Calculated properties

GGA-PBEsol run on M-type GdTaO4 (space group C2/c), F substituting for O (4-fold site), 1 in 16 finished: substitution energy = 1.26 eV
HSE run on Au4Cu intermetallic (space group C2/m, No. 12), neutral Cu vacancy (V_Cu), in the gold-rich limit, using a cell of 30 atoms (remark: doubtful: it includes the strain energy of another functional's geometry) finished: defect formation energy = 0.63 eV
HSE run on Pd6Al5 intermetallic (space group Immm, No. 71), (001) surface, 12.9-Å-thick slab (remark: doubtful: it includes the strain energy of another functional's geometry) finished: surface energy = 1.34 J/m²
WC run on Zr2CoSi2 (zirconium cobalt silicide) (space group C2/m, No. 12), (001) surface, 8.2-Å-thick slab finished: work function = 3.06 eV